F⁻ + CH₂ICF₂⁺ ion-pair channel of gas-phase CF₃CH₂I under electron impact, parent molecule: 1,1,1-trifluoro-2-iodoethane; B2GP-PLYP-D3(BJ)//ωB97X-D3(BJ) (remark: not checked against measurements); thermochemical threshold energy at 0 K 9.48 eV
dissociative ionization of gaseous Hf(NCO)₂ to Hf(NCO)⁺ + NCO + 2e⁻ by electron impact; CCSD(T)//ωB97X-D3(BJ) (remark: not checked against measurements); thermochemical threshold energy at 0 K 12.19 eV
gas-phase dissociative electron attachment e⁻ + SiF4(NHMe2) → SiF3(NHMe2) + F⁻; B2GP-PLYP-D3(BJ)//ωB97X-D3(BJ) (remark: not checked against measurements); thermochemical threshold energy at 0 K 3.41 eV
gas-phase dissociative ionization e⁻ + GaMe2(NSi2H6) → GaMe(NSi2H6) + CH3⁺ + 2 e⁻; ωB97M-V//ωB97X-D3(BJ) (remark: not checked against measurements); thermochemical threshold energy at 0 K 13.00 eV
gas-phase dissociative ionization e⁻ + TiCp(OMe)2 → TiCp(OMe)⁺ + OCH3 + 2 e⁻; r2SCAN-D4//ωB97X-D3(BJ) (remark: not checked against measurements); thermochemical threshold energy at 0 K 10.34 eV
the gas-phase dissociative electron attachment e⁻ + MgF(NH2) → Mg(NH2)⁻ + F; PBE0-D3(BJ)//ωB97X-D3(BJ) (remark: not checked against measurements); thermochemical threshold energy at 0 K 4.83 eV
gas-phase dissociative electron attachment e⁻ + Si(NH2)(OMe)3 → Si(NH2)(OMe)2⁻ + OCH3; r2SCAN-D4//ωB97X-D3(BJ) (remark: not checked against measurements); thermochemical threshold energy at 0 K 3.91 eV
gas-phase DEA channel RuCl(OH) + e⁻ → RuCl⁻ + OH; B2GP-PLYP-D3(BJ)//ωB97X-D3(BJ) (remark: not checked against measurements); thermochemical threshold energy at 0 K 2.38 eV
gas-phase DEA channel TiCl₃(NC₄H₈) + e⁻ → TiCl₃ + NC₄H₈⁻, ligand: pyrrolidino; B2GP-PLYP-D3(BJ)//ωB97X-D3(BJ) (remark: not checked against measurements); thermochemical threshold energy at 0 K 2.90 eV
the gas-phase dissociative ionization e⁻ + NbCl5(AsH3) → NbCl4(AsH3) + Cl⁺ + 2 e⁻; B2GP-PLYP-D3(BJ)//ωB97X-D3(BJ) (remark: not checked against measurements); thermochemical threshold energy at 0 K 15.95 eV
gas-phase ion-pair formation e⁻ + EtCHO → CH2CHO⁻ + CH3⁺ + e⁻, parent molecule: propanal; PBE0-D3(BJ)//ωB97X-D3(BJ) (remark: not checked against measurements); thermochemical threshold energy at 0 K 11.71 eV
gas-phase dissociative electron attachment e⁻ + SiH3(vinyl) → SiH2(vinyl) + H⁻; ωB97M-V//ωB97X-D3(BJ) (remark: not checked against measurements); thermochemical threshold energy at 0 K 3.09 eV
the gas-phase ion-pair formation e⁻ + SnF2Br2 → SnF2Br⁺ + Br⁻ + e⁻; r2SCAN-D4//ωB97X-D3(BJ) (remark: not checked against measurements); thermochemical threshold energy at 0 K 9.03 eV
gas-phase dissociative electron attachment e⁻ + SnH2Me → SnH2 + CH3⁻; B2GP-PLYP-D3(BJ)//ωB97X-D3(BJ) (remark: not checked against measurements); thermochemical threshold energy at 0 K 1.72 eV
electron-induced heterolysis ZrCl(NH₂)₃ → ZrCl(NH₂)₂⁺ + NH₂⁻ in the gas phase; r2SCAN-D4//ωB97X-D3(BJ) (remark: not checked against measurements); thermochemical threshold energy at 0 K 9.94 eV
the gas-phase dissociative electron attachment e⁻ + AlMe2(OEt) → AlMe2 + OEt⁻; ωB97M-V//ωB97X-D3(BJ) (remark: not checked against measurements); thermochemical threshold energy at 0 K 3.47 eV
the gas-phase dissociative ionization e⁻ + W(CO)2(N2) → W(CO)2⁺ + N2 + 2 e⁻; r2SCAN-D4//ωB97X-D3(BJ) (remark: not checked against measurements; a ground state's spin is unsure); thermochemical threshold energy at 0 K 9.14 eV
the gas-phase dissociative ionization e⁻ + Ni(CO)(N2) → Ni(N2)⁺ + CO + 2 e⁻; r2SCAN-D4//ωB97X-D3(BJ) (remark: not checked against measurements); thermochemical threshold energy at 0 K 10.30 eV
gas-phase dissociative electron attachment e⁻ + SiMe2Cl → SiMeCl⁻ + CH3; PBE0-D3(BJ)//ωB97X-D3(BJ) (remark: not checked against measurements); thermochemical threshold energy at 0 K 1.60 eV
gas-phase electron-impact dissociative ionization e + GeClI₂ → GeI₂⁺ + Cl + 2e; B2GP-PLYP-D3(BJ)//ωB97X-D3(BJ) (remark: not checked against measurements); thermochemical threshold energy at 0 K 11.05 eV
gas-phase dissociative ionization e⁻ + ZnEt(NCO) → ZnEt + NCO⁺ + 2 e⁻; B2GP-PLYP-D3(BJ)//ωB97X-D3(BJ) (remark: not checked against measurements); thermochemical threshold energy at 0 K 16.37 eV
dissociative ionization of gaseous Al(SiH₃)₃ to Al(SiH₃)₂⁺ + SiH₃ + 2e⁻ by electron impact; r2SCAN-D4//ωB97X-D3(BJ) (remark: not checked against measurements); thermochemical threshold energy at 0 K 9.18 eV
the gas-phase dissociative electron attachment e⁻ + YH(OEt)2 → Y(OEt)2 + H⁻; r2SCAN-D4//ωB97X-D3(BJ) (remark: not checked against measurements); thermochemical threshold energy at 0 K 2.11 eV
the gas-phase dissociative ionization e⁻ + GaMe(OEt) → GaMe⁺ + OEt + 2 e⁻; ωB97M-V//ωB97X-D3(BJ) (remark: not checked against measurements; a structure keeps a stray imaginary mode); thermochemical threshold energy at 0 K 9.98 eV